DFT results

r²SCAN run on LiAgPb2Cl6 (lithium silver lead chloride) (space group R3) (remark: doubtful: it includes the strain energy of another functional's geometry) finished: enthalpy of formation = -1.3 eV atom⁻¹
r²SCAN run on CoGe2 (cobalt digermanide) (space group C2/m) finished: enthalpy of formation = 0.0 eV atom⁻¹
PET-OMAD-S (machine-learned potential) run on HfScCu2Si2 (hafnium scandium copper silicide) (space group P2_1/m) finished: enthalpy of formation = -0.7 eV atom⁻¹
PET-OMAD-S (machine-learned potential) run on Zn2SnSiAs4 (space group I-4) finished: enthalpy of formation = -0.2 eV atom⁻¹